First-principles data

orthorhombic TiSi(001) deposited on hexagonal Sr3GaN3(0001)
functional: r2SCAN+rVV10
shortest distance across: 1.91 Å
interface dipole: 1.82 eV

tetragonal Mo2B(001) deposited on orthorhombic BaMgF4(010)
functional: r2SCAN+rVV10
shortest distance across: 2.27 Å
interface dipole: 1.99 eV

orthorhombic Ag3Sn(001) deposited on tetragonal ZnF2(100)
functional: r2SCAN+rVV10
shortest distance across: 2.57 Å
interface dipole: -0.32 eV

bcc Cr(111) deposited on orthorhombic Ag2BaSnSe4(010)
functional: r2SCAN+rVV10
shortest distance across: 2.47 Å
interface dipole: -0.57 eV

P4/mmm FePt(100) on Pnma GaO2H(100)
functional: r2SCAN+rVV10
shortest distance across: 2.02 Å
interface dipole: -0.29 eV

Pm-3m ZrRh3(100) on Fm-3m MgSe(100)
functional: r2SCAN+rVV10
shortest distance across: 2.64 Å
interface dipole: 1.97 eV

cubic AuZn(100) deposited on rhombohedral ZnSnO3(11-20)
functional: r2SCAN+rVV10
shortest distance across: 1.92 Å
interface dipole: -1.10 eV

hexagonal Mo2GaC(0001) deposited on orthorhombic GeAsSe(001)
functional: r2SCAN+rVV10
shortest distance across: 2.48 Å
interface dipole: -0.11 eV